DFT results

r2SCAN+rVV10 gives GeSiSe3 [C2/m] a B/G of 1.56, a longitudinal speed of sound of 3.26 km s⁻¹, a shear wave velocity of 1.92 km s⁻¹, an average speed of sound of 2.12 km s⁻¹, a Debye temperature T_D of 215 K and a κ_min of 0.46 W m⁻¹ K⁻¹.

r2SCAN gives NdNi4B [P6/mmm] (remark: metallic, and in good metals electrons carry most of the heat) a B/G of 2.11, a longitudinal speed of sound of 5.60 km s⁻¹, a shear wave velocity of 3.02 km s⁻¹, an average speed of sound of 3.37 km s⁻¹, a Debye temperature T_D of 431 K and a κ_min of 1.2 W m⁻¹ K⁻¹.

r2SCAN gives CuZnRhF6 (copper zinc rhodium fluoride) [P4_2nm] a B/G of 4.35, a longitudinal speed of sound of 5.22 km s⁻¹, a shear wave velocity of 2.19 km s⁻¹, an average speed of sound of 2.48 km s⁻¹, a Debye temperature T_D of 322 K and a κ_min of 1.0 W m⁻¹ K⁻¹.

r2SCAN predicts that BaCoSi2 [Pmmn] (remark: metallic, and in good metals electrons carry most of the heat) has a B/G of 2.32, a longitudinal speed of sound of 4.83 km s⁻¹, a shear wave velocity of 2.53 km s⁻¹, an average speed of sound of 2.83 km s⁻¹, a Debye temperature T_D of 309 K and a κ_min of 0.74 W m⁻¹ K⁻¹.

r2SCAN+U gives ZnCo(HPO3)2·5H2O [P-1] a B/G of 2.48, a longitudinal speed of sound of 4.27 km s⁻¹, a shear wave velocity of 2.19 km s⁻¹, an average speed of sound of 2.45 km s⁻¹, a Debye temperature T_D of 340 K and a κ_min of 1.0 W m⁻¹ K⁻¹.

r2SCAN gives intermetallic YMg4Pd5 [P4/mmm] (remark: metallic, and in good metals electrons carry most of the heat) a B/G of 3.30, a longitudinal speed of sound of 4.41 km s⁻¹, a shear wave velocity of 2.05 km s⁻¹, an average speed of sound of 2.31 km s⁻¹, a Debye temperature T_D of 268 K and a κ_min of 0.72 W m⁻¹ K⁻¹.

r2SCAN gives Ba2GeO4 (barium orthogermanate) [Pnma] a B/G of 2.60, a longitudinal speed of sound of 4.40 km s⁻¹, a shear wave velocity of 2.22 km s⁻¹, an average speed of sound of 2.49 km s⁻¹, a Debye temperature T_D of 274 K and a κ_min of 0.67 W m⁻¹ K⁻¹.

r2SCAN+U gives CaLa2Mn3O9 [P-3c1] (remark: metallic, and in good metals electrons carry most of the heat) a B/G of 2.44, a longitudinal speed of sound of 6.82 km s⁻¹, a shear wave velocity of 3.51 km s⁻¹, an average speed of sound of 3.93 km s⁻¹, a Debye temperature T_D of 518 K and a κ_min of 1.5 W m⁻¹ K⁻¹.

r2SCAN gives Cs2NaCuF6 (cesium sodium copper fluoride) [Fm-3m] a B/G of 2.08, a longitudinal speed of sound of 3.85 km s⁻¹, a shear wave velocity of 2.09 km s⁻¹, an average speed of sound of 2.33 km s⁻¹, a Debye temperature T_D of 274 K and a κ_min of 0.70 W m⁻¹ K⁻¹.

r2SCAN predicts that NbFe4Sn [F-43m] (remark: metallic, and in good metals electrons carry most of the heat) has a B/G of 1.92, a longitudinal speed of sound of 5.65 km s⁻¹, a shear wave velocity of 3.13 km s⁻¹, an average speed of sound of 3.49 km s⁻¹, a Debye temperature T_D of 430 K and a κ_min of 1.1 W m⁻¹ K⁻¹.

r2SCAN+rVV10 predicts that C30H20Cu4N2O16 [P-1] has a B/G of 2.34, a longitudinal speed of sound of 5.02 km s⁻¹, a shear wave velocity of 2.62 km s⁻¹, an average speed of sound of 2.93 km s⁻¹, a Debye temperature T_D of 402 K and a κ_min of 1.2 W m⁻¹ K⁻¹.

r2SCAN gives intermetallic CaZr4Zn5 [P4/mmm] (remark: metallic, and in good metals electrons carry most of the heat) a B/G of 1.97, a longitudinal speed of sound of 4.92 km s⁻¹, a shear wave velocity of 2.71 km s⁻¹, an average speed of sound of 3.02 km s⁻¹, a Debye temperature T_D of 335 K and a κ_min of 0.80 W m⁻¹ K⁻¹.

r2SCAN gives Hf6Ga2As (hafnium gallium arsenide) [P-62m] (remark: metallic, and in good metals electrons carry most of the heat) a B/G of 1.74, a longitudinal speed of sound of 4.42 km s⁻¹, a shear wave velocity of 2.52 km s⁻¹, an average speed of sound of 2.80 km s⁻¹, a Debye temperature T_D of 310 K and a κ_min of 0.73 W m⁻¹ K⁻¹.

r2SCAN predicts that GaV4C2Sb [P-6m2] (remark: metallic, and in good metals electrons carry most of the heat) has a B/G of 2.16, a longitudinal speed of sound of 6.18 km s⁻¹, a shear wave velocity of 3.31 km s⁻¹, an average speed of sound of 3.70 km s⁻¹, a Debye temperature T_D of 471 K and a κ_min of 1.3 W m⁻¹ K⁻¹.

r2SCAN gives intermetallic Mg4Rh2In5 [P2/m] (remark: metallic, and in good metals electrons carry most of the heat) a B/G of 2.86, a longitudinal speed of sound of 3.64 km s⁻¹, a shear wave velocity of 1.78 km s⁻¹, an average speed of sound of 2.00 km s⁻¹, a Debye temperature T_D of 217 K and a κ_min of 0.53 W m⁻¹ K⁻¹.

r2SCAN+rVV10 gives C2H6N8O5 [P-1] a B/G of 2.81, a longitudinal speed of sound of 3.91 km s⁻¹, a shear wave velocity of 1.92 km s⁻¹, an average speed of sound of 2.16 km s⁻¹, a Debye temperature T_D of 307 K and a κ_min of 0.98 W m⁻¹ K⁻¹.

r2SCAN gives AuSn2P (gold tin phosphide) [R-3m] (remark: metallic, and in good metals electrons carry most of the heat) a B/G of 2.06, a longitudinal speed of sound of 3.84 km s⁻¹, a shear wave velocity of 2.09 km s⁻¹, an average speed of sound of 2.33 km s⁻¹, a Debye temperature T_D of 247 K and a κ_min of 0.57 W m⁻¹ K⁻¹.

r2SCAN predicts that ScPd5Ge [P4/mmm] (remark: metallic, and in good metals electrons carry most of the heat) has a B/G of 2.46, a longitudinal speed of sound of 5.06 km s⁻¹, a shear wave velocity of 2.60 km s⁻¹, an average speed of sound of 2.91 km s⁻¹, a Debye temperature T_D of 345 K and a κ_min of 0.90 W m⁻¹ K⁻¹.

r2SCAN predicts that intermetallic VCrRuGa [F-43m] (remark: metallic, and in good metals electrons carry most of the heat) has a B/G of 1.88, a longitudinal speed of sound of 6.17 km s⁻¹, a shear wave velocity of 3.44 km s⁻¹, an average speed of sound of 3.83 km s⁻¹, a Debye temperature T_D of 480 K and a κ_min of 1.3 W m⁻¹ K⁻¹.

r2SCAN+rVV10 predicts that La4As3F [Cmmm] (remark: metallic, and in good metals electrons carry most of the heat) has a B/G of 1.79, a longitudinal speed of sound of 4.30 km s⁻¹, a shear wave velocity of 2.43 km s⁻¹, an average speed of sound of 2.71 km s⁻¹, a Debye temperature T_D of 268 K and a κ_min of 0.57 W m⁻¹ K⁻¹.

r2SCAN gives intermetallic RhPd2Pt5 [Fmmm] (remark: metallic, and in good metals electrons carry most of the heat) a B/G of 2.90, a longitudinal speed of sound of 4.44 km s⁻¹, a shear wave velocity of 2.16 km s⁻¹, an average speed of sound of 2.42 km s⁻¹, a Debye temperature T_D of 292 K and a κ_min of 0.80 W m⁻¹ K⁻¹.

r2SCAN+rVV10 gives CdCN3H6Br3 [C2/c] a B/G of 2.91, a longitudinal speed of sound of 2.65 km s⁻¹, a shear wave velocity of 1.29 km s⁻¹, an average speed of sound of 1.45 km s⁻¹, a Debye temperature T_D of 175 K and a κ_min of 0.48 W m⁻¹ K⁻¹.

r2SCAN gives Hf6AlN (hafnium aluminum nitride) [R-3] (remark: metallic, and in good metals electrons carry most of the heat) a B/G of 2.26, a longitudinal speed of sound of 4.15 km s⁻¹, a shear wave velocity of 2.19 km s⁻¹, an average speed of sound of 2.45 km s⁻¹, a Debye temperature T_D of 272 K and a κ_min of 0.66 W m⁻¹ K⁻¹.

r2SCAN+rVV10 gives WNb3Se2S6 [Imm2] (remark: metallic, and in good metals electrons carry most of the heat) a B/G of 1.59, a longitudinal speed of sound of 4.07 km s⁻¹, a shear wave velocity of 2.38 km s⁻¹, an average speed of sound of 2.64 km s⁻¹, a Debye temperature T_D of 291 K and a κ_min of 0.67 W m⁻¹ K⁻¹.

r2SCAN predicts that intermetallic Mg3Zr2Cu4 [P-3m1] (remark: metallic, and in good metals electrons carry most of the heat) has a B/G of 1.97, a longitudinal speed of sound of 5.29 km s⁻¹, a shear wave velocity of 2.91 km s⁻¹, an average speed of sound of 3.24 km s⁻¹, a Debye temperature T_D of 378 K and a κ_min of 0.95 W m⁻¹ K⁻¹.

r2SCAN+rVV10 gives C8H6BrNS2 [P21] a B/G of 2.62, a longitudinal speed of sound of 3.11 km s⁻¹, a shear wave velocity of 1.57 km s⁻¹, an average speed of sound of 1.76 km s⁻¹, a Debye temperature T_D of 228 K and a κ_min of 0.66 W m⁻¹ K⁻¹.

r2SCAN gives HfTi2Ni3PdAs4 [Pm] (remark: metallic, and in good metals electrons carry most of the heat) a B/G of 2.25, a longitudinal speed of sound of 5.29 km s⁻¹, a shear wave velocity of 2.80 km s⁻¹, an average speed of sound of 3.13 km s⁻¹, a Debye temperature T_D of 373 K and a κ_min of 0.97 W m⁻¹ K⁻¹.

r2SCAN gives HoRhIn [P-62m] (remark: metallic, and in good metals electrons carry most of the heat) a B/G of 3.51, a longitudinal speed of sound of 3.85 km s⁻¹, a shear wave velocity of 1.75 km s⁻¹, an average speed of sound of 1.97 km s⁻¹, a Debye temperature T_D of 214 K and a κ_min of 0.54 W m⁻¹ K⁻¹.

r2SCAN+U gives BaCr2Nb2O11 [C2] a B/G of 1.31, a longitudinal speed of sound of 4.64 km s⁻¹, a shear wave velocity of 2.86 km s⁻¹, an average speed of sound of 3.15 km s⁻¹, a Debye temperature T_D of 377 K and a κ_min of 0.93 W m⁻¹ K⁻¹.

r2SCAN predicts that Ba2InSnO6 [Fm-3m] (remark: metallic, and in good metals electrons carry most of the heat) has a B/G of 2.14, a longitudinal speed of sound of 5.55 km s⁻¹, a shear wave velocity of 2.98 km s⁻¹, an average speed of sound of 3.33 km s⁻¹, a Debye temperature T_D of 404 K and a κ_min of 1.1 W m⁻¹ K⁻¹.

r2SCAN predicts that Dy3ReO7 (dysprosium rhenium oxide) [C222_1] has a B/G of 1.95, a longitudinal speed of sound of 5.47 km s⁻¹, a shear wave velocity of 3.02 km s⁻¹, an average speed of sound of 3.36 km s⁻¹, a Debye temperature T_D of 424 K and a κ_min of 1.2 W m⁻¹ K⁻¹.

r2SCAN predicts that intermetallic Mg3Ag2In [P4/mmm] (remark: metallic, and in good metals electrons carry most of the heat) has a B/G of 2.97, a longitudinal speed of sound of 3.88 km s⁻¹, a shear wave velocity of 1.87 km s⁻¹, an average speed of sound of 2.10 km s⁻¹, a Debye temperature T_D of 232 K and a κ_min of 0.58 W m⁻¹ K⁻¹.